Calculated properties

Calculations on gaseous In(hmds) (name: (bis(trimethylsilyl)amido)indium) with binary-encounter-Bethe (BEB) theory on Hartree-Fock orbitals with an ωB97M-V threshold (remark: not checked against measurements) yield a σ_ion (total, electron impact, 70 eV) of 29.4 Å², a σ_ion (total, electron impact, 100 eV) of 28.4 Å², a σ_ion (total, electron impact, 200 eV) of 22.4 Å², a σ_ion (total, electron impact, 500 eV) of 13.1 Å² and a σ_ion (total, electron impact, 1000 eV) of 7.96 Å².
With PBEsol (partly with r²SCAN force constants) + T-matrix and Boltzmann transport, we obtain for F incorporated on the O sublattice (F_O) in beta-gallium sesquioxide (1 × 10²⁰ defects per cm³ in charge state +1, on the three-coordinate oxygen site next to two octahedrally coordinated gallium atoms, excluding scattering by free carriers) (remark: the same calculation in r2SCAN missed its lab check on dopants that give free carriers; the defect's scattering is probably a little low; the longest shear waves are probably too slow) a mean phonon-defect scattering rate at 1 THz (force-constant perturbation only) of 0.10 ns⁻¹.
Calculations on CCCCC(ads) on Al₃Ti(110) with Al termination with rev-vdW-DF2 yield a net Bader charge of the adsorbate of -5.61 e, an adsorbate-induced work function change, one adsorbate per 1.4 nm² of 0.05 eV and a highest harmonic vibrational frequency of the adsorbate of 1275 cm^-1.
Calculations on N incorporated on the O sublattice next to an O vacancy (N_O–V_O) in rutile germanium(IV) oxide in P4₂/mnm (lowest-energy structure taken separately for each charge) with DD-r²SCAN (remark: the supercell may bias an open shell's anisotropy; not checked against measurements) yield a gradient of formation energy against tensile biaxial strain, (001) plane, charge +2, p-type limit (EF at VBM) of -60 meV/% and a strain derivative of the defect formation energy under uniaxial tension along [100], charge state +2, Fermi level at the VBM of -16 meV/%.
Calculations on a Zn atom (bonded to 3 O and 1 H; to 4 O without the defect; 1.69 Å from the defect) at an O vacancy holding one H (charge -1; as H on metal; the missing O was bonded to 1 In, 1 Ga and 2 Zn; nearest metals Zn at 1.9 Å, Zn at 1.9 Å, In at 2.5 Å, Ga at 2.9 Å and In at 3.4 Å) in amorphous InGaZnO_x (In/Ga/Zn molar ratio 1/1/2) with LAK on r²SCAN geometries (remark: such values missed their lab check; a learned potential made the glass; it may ionize in a larger cell; metals trap two of the electrons, and in HSE06 such forms are almost never as stable as charge +1; includes a lasting rearrangement of the glass) yield a ⁶⁷Zn quadrupole coupling constant (C_Q) of -13.5 MHz.
With PBEsol, we obtain for Gd-substituted wurtzite GaN (8.33% cation-site substitution) ((0001) epitaxial film, -1% biaxial strain, alloy modeled by one Ga₄₄Gd₄N₄₈ SQS, polarization reversal of 48 formula units along the lowest path found without constraints) (remark: not checked against measurements) a transition-state energy for polarization switching, relative to the initial polar state of 96.4 meV per formula unit.
Calculations on the aqueous equilibrium HBr ⇌ Br⁻ + H⁺ with ωB97M-V/SMD//B3LYP-D4 with 12 explicit outer waters plus a DLPNO-CCSD(T) correction found without them (remark: the method's mean absolute error on like measurements is 1.0 log units; a species often fell apart among outer waters) yield an ionisation constant pKa at 25 °C of -11.2.
With LAK on r²SCAN geometries, we obtain for an O atom (bonded to 3 In at 2.11 to 2.19 Å) in amorphous InGaZnO_x (In/Ga/Zn molar ratio 5/1/3) (defect-free, melt-quenched sample 3) (remark: such values missed their lab check; a learned potential made the glass; the sign means little, as η is near 1) an electric quadrupole coupling constant C_Q of the O-17 nucleus of 2.79 MHz.
Calculations on MoOI₄* → MoOI₃* + I* on the Si-terminated tetragonal MoSi₂(112) surface with rev-vdW-DF2 (remark: this method puts whole depositions too far uphill; the surface itself rearranges) yield a reaction energy at infinite separation of the adsorbed species of -1.30 eV.
Calculations on fragmentation of a free Ta(SH) molecule into Ta⁺ + SH⁻ by inelastic electron scattering with CCSD(T)//ωB97X-D3(BJ) (remark: not checked against measurements; a ground state's spin is unsure; an atom's spin-orbit lowering may be too small) yield a thermochemical threshold at 0 K of 8.62 eV.
Calculations on the fragmentation of gas-phase GeH(CF₃)⁺ to CF₃⁺ and neutral GeH with ωB97M-V//ωB97X-D3(BJ) (remark: not checked against measurements) yield a fragmentation energy at 0 K of 2.22 eV.
With HSE06, we obtain for F incorporated on the O sublattice next to H in an interstitial position (F_O–Hᵢ) in alpha-quartz silicon(IV) oxide (charge -1, spin 1/2, about C1 symmetry, nucleus: F with 1 Si at 1.68 Å, part of the defect, 2.79 Å from the atom with the most spin) (remark: this charge is never the stable one) a Voronoi spin population of the atom of 0.040 electrons and a l = 1 component of the spin population in the atom's PAW sphere of 0.021 electrons.
With collision-limit rate theory on ωB97M-V//ωB97X-D3(BJ), we obtain for the gas-phase ligand-exchange reaction TiF₄ + BH₃ → TiHF₃ + BH₂F (remark: not checked against measurements; no saddle was found, and the real rate may be far lower) an upper bound on log10(reaction probability per collision) at 100 °C (high-pressure limit) of -4.4, an upper bound on log10(reaction probability per collision) at 200 °C (high-pressure limit) of -3.3, an upper bound on log10(reaction probability per collision) at 300 °C (high-pressure limit) of -2.5 and an upper bound on log10(reaction probability per collision) at 400 °C (high-pressure limit) of -2.0.
With RPBE, we obtain for off-center substitutional S at the Ti site in orthorhombic titanium disilicide in Fddd (axes labelled so that c > b > a) (remark: not checked against measurements) a defect formation energy relative to the lowest-energy S site at the Ti-rich limit where a native defect becomes spontaneous of 5.15 eV, a defect formation energy relative to the lowest-energy S site at the Si-rich limit where a native defect becomes spontaneous of 0.10 eV and a ΔEf relative to the most stable S site (midpoint chemical potentials) of 2.62 eV.
With HSE06 on r²SCAN geometries, we obtain for an In atom (with a share of the trapped electrons; neighbours O at 2.07, 2.08, 2.11 and 2.19 Å; nearest metal In at 3.15 Å; 3.18 Å from the defect) at interstitial H (charge -1; as a hydroxyl; nearest metals In at 2.4 Å, In at 2.7 Å, In at 2.7 Å, In at 2.8 Å and In at 3.0 Å) in amorphous ternary oxide containing indium and gallium in a mole ratio of 1 to 2 (remark: such values missed their lab check, which had only other elements; a learned potential made the glass; it may ionize in a larger cell; metals trap two of the electrons, and in HSE06 such forms are almost never as stable as charge +1; includes a lasting rearrangement of the glass) a C_Q (e²qQ/h) of ¹¹⁵In of -233 MHz and an electric field gradient asymmetry parameter of 0.46.
Calculations on the reaction O-H* + butanal → O-(butanal·H)* on hydroxylated (-111) surface of monoclinic ZrO₂, with 4.5 bridging OH groups per nm² (surface cell area 1.33 nm²) with ωB97M-V//r²SCAN+rVV10 (remark: not checked against measurements) yield an E(adsorbed products) − E(separated reactants) of -0.61 eV.
Calculations on an O atom (bonded to 1 In, 1 Ga and 1 Zn; 2.75 Å from the defect) at interstitial H (charge -1; as H on metal; nearest metals In at 1.8 Å, Ga at 2.6 Å, Zn at 2.7 Å, Zn at 2.7 Å and In at 2.7 Å) in amorphous InGaZnO_x (In/Ga/Zn molar ratio 2/1/1) with LAK on r²SCAN geometries (remark: such values missed their lab check; a learned potential made the glass; usually not the lowest form at this charge; includes a lasting rearrangement of the glass) yield an electric quadrupole coupling constant C_Q of the O-17 nucleus of 5.40 MHz.
With HSE06, we obtain for Ru incorporated on the Hf sublattice (Ru_Hf) in monoclinic hafnium(IV) oxide (charge -1, spin 1/2, about C1 symmetry, nucleus: O with 1 Ru at 1.99 Å and 2 Hf at 2.01 to 2.11 Å, 1.99 Å from the atom with the most spin) an isotropic hyperfine parameter a for ¹⁷O of 0.80 MHz, an anisotropic ¹⁷O hyperfine coupling constant b (A∥ = a + 2b) of -6.14 MHz, a ¹⁷O nuclear quadrupole coupling e²Qq/h of -3.53 MHz, an asymmetry parameter η of 0.55, a Voronoi spin population of the atom of 0.032 electrons and a l = 1 component of the spin population in the atom's PAW sphere of 0.016 electrons.
With r²SCAN+rVV10, we obtain for an m-Hf₀.₅Zr₀.₅O₂ (011) slab in vacuum (P21/c, 8 cation layers) (alternating Hf/Zr planes, under +3% in-plane biaxial strain, no adsorbates) (remark: not checked against measurements) an ECoN in cation layer 1 (numbered from the side with the higher vacuum level) of 4.9, an ECoN in cation layer 2 (numbered from the side with the higher vacuum level) of 6.3, an ECoN in cation layer 3 (numbered from the side with the higher vacuum level) of 6.5, an ECoN in cation layer 4 (numbered from the side with the higher vacuum level) of 6.6, an ECoN in cation layer 5 (numbered from the side with the higher vacuum level) of 6.6 and an ECoN in cation layer 6 (numbered from the side with the higher vacuum level) of 6.6.
Calculations on the prereaction complex for the insertion GeH₄(g) + SiH₂(g) → GeH₃SiH₃(g) (multiplicity: singlet) with r²SCAN-D4//ωB97X-D3(BJ) (remark: not checked against measurements) yield a H − H(separated reactants) at 298 K of -60.3 kJ/mol.
With r²SCAN+rVV10, we obtain for a 180° domain wall lying on (11-20) in R3c LiNbO₃ (Y-type domain wall, biaxial strain of +3% (⊥ c)) a ⟨d(Li)⟩ in the domain interior of 2.194 Å, a ⟨d(Nb)⟩ in the domain interior of 2.012 Å, a mean Li bond length at the domain wall of 2.206 Å, a mean Nb bond length at the domain wall of 2.002 Å, a ⟨d(Li)⟩, saddle point of wall motion of 2.192 Å and a ⟨d(Nb)⟩, saddle point of wall motion of 2.003 Å.
With r2SCAN, we obtain for C solute atom at the [001] symmetric tilt Σ5 (310) grain boundary in face-centred cubic Cu (0.81 nm² per solute atom) (remark: only its sign was checked against measurements) a Rice-Wang embrittlement energy per solute atom, signed negative for embrittlers and positive for cohesion enhancers, solute at its lowest-energy site on either fracture surface of 0.02 eV and a ΔW_sep (solute at its lowest-energy fracture-surface site) of 0.00 J/m^2.
With r²SCAN+rVV10//rev-vdW-DF2, we obtain for the O₃ adsorbate on Ru(0001) precovered with acetylacetonate (acac) at an areal density of 1.9 nm⁻² (1.59 nm² cell, acac: acetylacetonate) (remark: the same calculation in rev-vdW-DF2 missed its lab check on clean surfaces; includes a transfer of charge that depends on the cell, and is probably overstated; an adsorbed state may be short-lived; only a state on top of the layer, and a chemisorbed one may have been missed; it may split as it lands) a binding energy to the surface (negative if bound) of -0.67 eV.
With scalar-relativistic MP2, we obtain for the N + V system (two neutral atoms in free space) (lowest potential curve found, separated-atom asymptote set to zero) (remark: not checked against measurements) an interatomic potential energy U(r) at r = 0.8 Å of 58.10 eV, an interatomic potential energy U(r) at r = 0.9 Å of 30.10 eV, an interatomic potential energy U(r) at r = 1 Å of 14.42 eV, an interatomic potential energy U(r) at r = 1.1 Å of 5.323 eV, an interatomic potential energy U(r) at r = 1.2 Å of -0.150 eV and an interatomic potential energy U(r) at r = 1.3 Å of -3.409 eV.
With ωB97M-V//ωB97X-D3(BJ), we obtain for gaseous WOCl3⁻ (anion of: trichlorooxotungsten) a ground-state 2S + 1 value of 3.
Calculations on the Ni + La system (two neutral atoms in free space) (vs. Ecm, classical scattering on the repulsive part of V(r), lowest state found) with scalar-relativistic MP2 (remark: not checked against measurements; less sure, as one determinant describes the pair poorly; far from CCSD(T), as second order isn't enough) yield a transport cross section at 100 eV of 4.07 Å², a transport cross section at 300 eV of 2.70 Å², a transport cross section at 1000 eV of 1.56 Å² and a transport cross section at 3000 eV of 0.832 Å².
Calculations on oxygen vacancy in amorphous mixed In–Ga oxide, metal ratio In:Ga = 1:5 (sample #2, 180 atoms) with r2SCAN (remark: a learned potential made the glass; not checked against measurements) yield an all-O-site mean energy relative to the global minimum found, q = +2, each site only locally optimized of 1.96 eV and a SD of the energy distribution over all O sites, charge +2, each site only locally relaxed of 0.77 eV.
With r²SCAN+rVV10, we obtain for one Na atom on free-standing monolayer 1T-SnS2 with one S vacancy in the upper face (where it lands from below) a q_Bader(Na) of 0.90 e, a m_Hirshfeld(Na) of 0.01 Bohr magnetons, a net spin magnetization of 1 Bohr magnetons and a shortest Na–S interatomic distance of 2.71 Å.
With r²SCAN+rVV10//rev-vdW-DF2, we obtain for the surface reaction CH₂C(O)CHC(CH)O_ads → CH₂C(O)CHC(C)O_ads + H_ads on single-crystal Mo(111) (remark: the same calculation in rev-vdW-DF2 missed its lab check) a transition-state energy relative to the adsorbed reactant of 0.26 eV.
Calculations on phosphorus-doped Si₃Ge (space group P-4m2) at a dopant concentration of 1.5×10²¹ cm⁻³ (4.17% of the silicon sites) (ordered alloy, periodic array of neutral dopants, site beside 4 Si, at the undoped r2SCAN lattice, site symmetry -42m, no spin-orbit coupling) with LAK on r²SCAN geometries (remark: the same calculation in HSE06 missed its lab check; another form is close in energy, and other methods may prefer it) yield an optical effective mass for E ∥ c (pure host, rigid bands, equal electron count) of 0.508 mₑ and a conductivity effective mass perpendicular to c (pristine host, rigid-band model, same electron density) of 0.457 mₑ.
Calculations on the gas-phase protolysis SiH(CH3)3 + HCl → SiHCl(CH3)2 + CH4 with ωB97X-D3(BJ) yield an activation entropy ΔS‡ at 298 K and 1 bar for the singlet pathway from isolated reactants of -137.8 J/(mol K) and a zero-point energy of the singlet transition state relative to the separated reactants of 7.1 kJ/mol.
Calculations on tetragonal LuZn₁₂ in I4/mmm (r2SCAN-relaxed structure) with HSE06 + Boltzmann transport with a constant mean free path (remark: the same calculation in r2SCAN missed its lab check; the mean Hall coefficient's sign depends on the scattering that is assumed) yield an ordinary RH at 295 K (H ∥ a, low-field limit, negative if electron-like) of -0.827 ×10⁻¹⁰ m³/C, a low-field ordinary Hall coefficient RH at 295 K for B ∥ c of 4.32 ×10⁻¹⁰ m³/C and a 295 K ordinary Hall coeff. (low field, avg. over directions, − for electrons, + for holes) of 0.888 ×10⁻¹⁰ m³/C.